Calculated properties

AlNS2Cl6 (P21/m)
functional: r²SCAN
r2SCAN band gap without spin-orbit coupling: 2.06 eV

ordered YSe0.5S0.5 (R-3m, no. 166)
functional: r²SCAN
electric field gradient V_zz at Y: 0.21 ×10²¹ V/m²
quadrupole asymmetry parameter for yttrium: 0.00
electric field gradient V_zz at Se: 1.74 ×10²¹ V/m²
quadrupole asymmetry parameter for selenium: 0.00
electric field gradient V_zz at S: -0.30 ×10²¹ V/m²
quadrupole asymmetry parameter for sulfur: 0.00

Sn2PaIn3Te6 (C2/m, no. 12)
functional: r²SCAN+rVV10
mean Bader charge on indium atoms: 0.53 e
mean Bader charge on protactinium atoms: 1.82 e
mean Bader charge on tin atoms: 0.72 e
mean Bader charge on tellurium atoms: -0.81 e

Mo2Na5F13 (C2/m, no. 12)
functional: r²SCAN+U
hole effective mass along [010]: 7.5 m0